formula & symmetry & case & theory & remark & E$_{surf}$ [J m⁻²] \\
\hline
(101) Co$_{5}$Si surface & P4/mmm & t$_{film}$ = 7.4 Å & LDA & doubtful: it includes the strain energy of another functional's geometry & 3.09 \\
(110) CaIrB surface & C2/m & t$_{film}$ = 10.9 Å & r2SCAN+SOC & doubtful: it includes the strain energy of another functional's geometry & 1.22 \\
(11$\bar{2}$0) Ru$_{2}$RhCo$_{3}$ surface & P3m1 & t$_{film}$ = 5.2 Å & r2SCAN & doubtful & 2.69 \\
Sr2PtAl & R3m & (11-20) surface, 8.7 Å film & MACE-MPA-0 (machine-learned potential) & - & 0.51 \\
(100) zinc silicate surface & I$\bar{4}$2m & t$_{film}$ = 11.8 Å & SCAN & doubtful: it includes the strain energy of another functional's geometry & 1.04 \\
Y6AsSe5 & C2/m & (010) surface, 12.1 Å film & PBEsol & - & 0.95 \\
AgAs2 & P21/c & (001) surface, 7.7 Å film & PBEsol & - & 0.81 \\
(100) VSn$_{2}$ surface & I4/mcm & t$_{film}$ = 10.0 Å & BEEF-vdW & doubtful: it includes the strain energy of another functional's geometry & 1.48 \\